Q: What does r²SCAN+U give for Ba2AlUO6 (Fm-3m)?
A: The maximum magnetic moment on an individual atom is 0.89 μB, the net magnetization is 0.00 T and the ferromagnetic stabilization energy relative to the lowest competing magnetic order is -1 meV per magnetic atom.

Task: estimate the r²SCAN+U+rVV10 result for NiFeO₂ (C2/m, #12).
Answer: theoretical density 6.33 g cm⁻³ and energy relative to competing phases 63 meV per atom

Task: estimate the r²SCAN+rVV10 result for TlVF₃ (Pm3̄m, #221).
Answer: calculated min. direct gap 0.96 eV

Task: estimate the r2SCAN result for Cr₂RhIr (P6₃/mmc, #194).
Answer: theoretical density 12.07 g cm⁻³, energy relative to competing phases 100 meV per atom, cohesive energy (E_coh) 4.98 eV/atom and D(EF) 0.76 per eV per atom